When Mg3PtBi in P21/m is calculated with DFT-r2SCAN, the permittivity at 633 nm (ε1) is 6.6 and the permittivity at 633 nm (ε2) is 25.